Simulation summary

With vdW-DF3-opt2, we obtain for Mg$_{2}$LaPd$_{2}$ (space group I4/mmm, No. 139) a DOS within ~0.2 eV of E$_{F}$ of 0.478 states/eV per atom.
Calculations on a neutral Rh vacancy in AgRhF4 (space group P21/c) (24-atom cell) with r2SCAN meta-GGA yield a maximum spin magnetic moment on a single atom of 0.445 μB.